First-principles data

compound	case	theory	remark	net number of Ir atoms deposited per unit area per cycle at 400 °C [atoms/nm²]
thermal atomic layer deposition of Ir on Ir(111) from Ir(CH2CHCH2)3 and O2, with Ir(CH2CHCH2)3 dosed first	doses: 10 Pa for 2 s then 100 Pa for 10 s, with 5 s purges	a mean-field microkinetic model on optB88-vdW//rev-vdW-DF2 (worse than guessing on published processes)	this model missed its lab check; the precursor already loosens a ligand as it lands; the model has no sink for the precursor's carbon, so any that stays limits growth; unlimited, CVD-like growth from an endless supply of gas, with solid C favoured; the outcome rests on a by-product's vapour pressure, which is very unsure	0.39